DFT results

When Cl6 Hf1 K1 Rb1 (I-4, tetragonal) is calculated with PBEsol (remark: doubtful), the hole effective mass (harmonic mean over directions) is 2.158 mₑ.